Computed values

According to DFT (r2SCAN), the (010) facet of K2HgCl4 [C2/m, no. 12] (thickness t = 6.2 Å) has a surface energy of 0.22 J/m2.
According to DFT (PBEsol), Bi replacing Sc (BiSc) (site 2 of 2) in Sc6SiSe3S2 [C2/m, no. 12] (1/18 substitution) has a density of states within about 0.4 eV of the Fermi level of 0.454 states/eV per atom.
According to DFT (PBEsol), ordered Mo0.5W1.5O3 [R3, no. 146] has a density of states within about 0.4 eV of the Fermi level of 0.133 states/eV per atom and an energy of mixing from Mo2O3 and W2O3 in the R-3c structure of -5.959 meV/atom.
According to hybrid DFT (HSE06), a neutral Sc antisite on the In site (ScIn) (site 4 of 4) in ScIn4AlN6 [C2, no. 5] (36 atoms per supercell) has a mean outward shift of the defect site's first shell of neighbours of -0.053 Å and a largest shift of a host atom of 0.058 Å.
At the hybrid DFT (HSE06) level, the (11-20) facet of BaMgPdAl [R3m, no. 160] (thickness t = 4.5 Å) (remark: doubtful: it includes the strain energy of another functional's geometry) shows a surface energy of 0.73 J/m2.
According to DFT (r2SCAN), the (0001) facet of TaAlSi [P3_212, no. 153] (thickness t = 9.0 Å) has a surface energy of 2.13 J/m2.
According to DFT (PBEsol), Bi substituting for Sn (site 4 of 4) in Au5Cu3Sn8 [P-3m1] (1 in 24) has a density of states within about 0.4 eV of the Fermi level of 0.353 states/eV per atom.
At the DFT (PBEsol) level, a neutral Br monovacancy (VBr) (15-fold site) in Sr7H12Br2 [P-6, no. 174] (63-site supercell, all Δμ = 0 relative to the elemental phases) (remark: doubtful: a label or description may not fit the structure that was computed) shows a defect formation energy of 4.01 eV.